DFT results

Compound; Symmetry; Functional; Computed band gap [eV]
Fe3Tl2KO6; P2_1; r2SCAN+rVV10; 1.9